According to RPA@r²SCAN, ordered Zr0.5Ti0.5N (space group P4/mmm) has a relative energy E_rel (reference: P-6m2 structure) of -80.89 meV atom⁻¹.

According to r²SCAN, LaY3C8 (space group Immm) has a volume of 14.8 Å3/atom.